Q: What does DFT-PBE give for a (110) slab of MgCO3 [Pnma] (slab thickness = 7.0 Å)?
A: The mean nearest-neighbor separation is 1.433 Å, the distance between the top and bottom atomic planes of the slab is 6.828 Å and the separation of the closest pair of atoms is 1.260 Å.

Task: estimate the SevenNet-0 (machine-learned potential) result for TiWC2 [P-6m2].
Answer: average volume per atom 12 Å3/atom